Computed values

When Te-site As (AsTe) (site 1 of 3) in tetragonal ordered Hg$_{0.2}$Zn$_{0.8}$Te (space group I$\bar{4}$m2) (1 in 25) is calculated with PET-OMat-S+D3(BJ) (machine-learned potential), the substitutional energy is 0.80 eV. We ran r2SCAN on Zn-site Mn (MnZn) in cubic Cu$_{6}$ZnO$_{8}$ (copper zinc oxide) (space group Fm$\bar{3}$m) (1 in 4) (remark: doubtful) and found that its M$_{tot}$ per cell is 6.165 Bohr magnetons. We ran HISS on a (0001) slab of rhombohedral In$_{8}$GaSn$_{6}$ intermetallic (space group R$\bar{3}$) (12.7 Å film) and found that its density of states N(E) averaged over approximately E$_{F}$ ± 0.2 eV is 0.402 states/eV per atom. We ran LDA on monoclinic ordered MoS$_{0.5}$Te$_{1.5}$ (space group C2/m) (remark: doubtful: it includes the strain energy of another functional's geometry) and found that its enthalpy of formation is -0.46 eV atom⁻¹. When Ga-site Ti (TiGa) (site 1 of 2) in triclinic MnGa$_{2}$S$_{3}$Te (space group P1) (1 in 10) is calculated with r2SCAN+rVV10, the M$_{tot}$ per cell is 26 Bohr magnetons and the largest single-site spin moment (m$_{max}$) is 4.359 Bohr magnetons. We ran OFR2 on P substituting for Se in Cu3NbS3Se (space group R3m) (1 in 4) (remark: doubtful: it includes the strain energy of another functional's geometry) and found that its substitutional energy is 1.60 eV. We ran LMBJ on trigonal Ba$_{2}$SrBi$_{2}$ intermetallic (space group P$\bar{3}$m1) and found that its conduction-band effective mass is 0.46 m_e. When a (100) slab of tetragonal Ti$_{4}$MoN$_{4}$ (titanium molybdenum nitride) (space group I4/m) (13.2 Å film) is calculated with vdW-DF-cx, the density of states N(E) averaged over approximately E$_{F}$ ± 0.2 eV is 0.451 states/eV per atom.